Computed values

Ir in Fm-3m, Bi migration by the vacancy mechanism, on Ir's site, paired with a vacancy of Ir by optB86b-vdW on r2SCAN geometries (remark: the same calculation in r2SCAN missed its lab check on differences between solutes) => Q with thermal equilibrium vacancies 3.53 eV, activation energy of diffusion at a fixed vacancy concentration 1.77 eV
magnesium monoxide, diffusion of magnesium-site beryllium via magnesium vacancies, path: the lowest for long-range travel, charge -2 by HSE06 (remark: a rival form or path lies close; not checked against measurements) => migration volume ΔV_m = ∂E_m/∂P 4.5 Å3, minimum ∂E_m/∂ε_biax over orientations, (001) plane, tensile strain positive -97 meV/%, dE_m/dε for in-plane biaxial strain, (001) plane (ε > 0 in tension, max. over orientations) -41 meV/%, min. dE_m/dε over orientations (uniaxial stress ∥ [110], tensile ε > 0) -138 meV/%, maximum strain derivative of the migration barrier over orientations, uniaxial stress along [110] (tensile strain positive) 45 meV/%
adsorbate-free Ta(110) surface, ordered monolayer of the alcohol C10H5F17O (R-OH → RO* + ½ H2, R = 1H,1H,2H,2H-perfluorodecyl), areal density 3.72 nm⁻², 2-molecule supercell by optB88-vdW on rev-vdW-DF2 geometries (remark: not checked against measurements) => monolayer formation energy per molecule from the uncoated substrate and the vapor (negative values favorable) -3.35 eV
amorphous indium gallium zinc oxide with an atomic ratio of In:Ga:Zn = 5:1:3, In atom (bonded to 5 O; 3.34 Å from the defect) at an O vacancy (charge +2; the missing O was bonded to 3 In and 1 Zn; nearest metals Zn at 2.1 Å, In at 2.5 Å, In at 2.6 Å, In at 2.8 Å and Zn at 3.1 Å) by r2SCAN (remark: not checked against measurements; a learned potential made the glass; includes a lasting rearrangement of the glass; without the cell's charged background, about 0.2 eV higher per unit of positive charge; with the core hole its sign may differ) => In 1s BE shift (initial state only) vs. mean In BE of the defect-free film -0.08 eV, initial-state In 1s core-level binding energy shift relative to the same atom in the defect-free structure -0.27 eV
c-boron nitride, copper on the boron site, charge 0, spin 1, about C2v symmetry, nucleus: N with 4 B at 1.54 to 1.57 Å, 3.93 Å from the atom with the most spin, mean of 4 alike by r2SCAN on HSE06 geometries (remark: in a test radical the isotropic part was over 25% off the all-electron value) => ¹⁴N Fermi contact hyperfine constant 1.86 MHz, ¹⁴N dipolar HFCC A_dip (A∥ = A_iso + 2A_dip) 0.58 MHz
monoclinic zirconium(IV) oxide, oxygen-site sulfur (S_O), charge 0, at a 3-fold site of O, C1 symmetry, atom: the defect's S, with 4 Zr and 7 O as neighbours by PBEsol at r2SCAN's lattice => highest single-atom vibrational wavenumber with all other atoms frozen 470 cm⁻¹
perovskite SrTiO3 with 2 Sr replaced by Na and 2 Ti by Ta in a supercell of 8 formula units, one quasirandom arrangement, vanishing stress tensor, sp. gr. Cm by HSE06 on r2SCAN+rVV10 geometries (remark: not checked against measurements) => calculated band-gap energy 3.65 eV
α-dibismuth triselenide, hydrogen interstitial (H_i) by r2SCAN+rVV10 => Q_Bader(H), q = +1 0.08 e
bare W(110), surface W atom (bonded to 10 W, and to S of the adsorbate; level with the adsorbate-free surface's top heavy atom; one of 2 alike) beside intact adsorbed BuSH, coverage 0.88 per nm² by r2SCAN on r2SCAN+rVV10 geometries (remark: at best metastable, as a reacted form is lower) => ground-state Bader charge of W 0.14 e, Bader charge on W in the core-hole state, including the charge of the hole -0.45 e, range of initial-state W 4f7/2 core-level shifts among like atoms (max − min) 0.06 eV
niobium diboride in P6/mmm, No. 191, bismuth diffusion via vacancies, occupying the Nb lattice site, associated with a missing Nb atom by PBEsol on r2SCAN geometries (remark: not checked against measurements) => binding energy of the solute–vacancy pair (positive values mean binding) 0.36 eV
barium and niobium co-doped HfO2, monoclinic P21/c polymorph, 3.12% and 6.25% of cation sites respectively, cell and ions relaxed to zero stress, single Hf29Nb2BaO64 SQS cell by HSE06 on r2SCAN+rVV10 geometries (remark: not checked against measurements) => energy relative to the polar o-phase (Pca2_1) -58.5 meV per formula unit
wurtzite beryllium monoxide in P6_3mc, No. 186, complex formed by beryllium-site lithium and a missing oxygen atom (Li_Be–v_O), charge +1, atom: Be with 3 O at 1.54 to 1.55 Å, 2.1 Å from the defect by r2SCAN ΔSCF (remark: such values missed their lab check, which had only other elements) => binding-energy shift of the Be 1s photoemission peak from its position in the defect-free material 1.35 eV
product complex (PC) for the ligand exchange RuF5(g) + TiCl4(g) → RuClF4(g) + TiCl3F(g), on the quartet potential energy surface by ωB97X-D3(BJ) => excess of spin-up over spin-down electrons on the first reactant's atoms 2.71
dissociation of adsorbed SiHC(CH3)(NCH3)2 into adsorbed SiC(CH3)(NCH3)2 and H on Ni/Si-terminated NiSi(010) (b < a < c setting) by rev-vdW-DF2 (remark: not checked against measurements; the surface itself rearranges; a pose that displaces a surface atom is lower) => energy of reaction with all species adsorbed separately -0.02 eV
H at an interstitial site in amorphous In-Si oxide (In:Si = 14:1 at. ratio), Fermi energy at E_C, chemical potential set by ½H2 by HISS (remark: a learned potential made the glass; not checked against measurements) => standard deviation of the formation energy over sites, charge state +1 0.19 eV, standard deviation σ of the site-resolved formation energies at charge -1 (hydridic H only at charge -1) 0.36 eV
MFM capacitor at 0 V (ferroelectric: Pca21 Hf0.5Zr0.5O2 (111), both electrodes: Ir (111)), 6 cation planes thick, ordered alloy, fcc Ir strained to fit the film, abrupt single-domain model, polarization counted from cubic fluorite, with 1/2 N added for each outermost cation at its top interface, polarized toward the top interface by LDA on r2SCAN+rVV10 geometries (remark: not checked against measurements) => out-of-plane electric field in the film (negative when opposite to the polarization) 1.0 MV/cm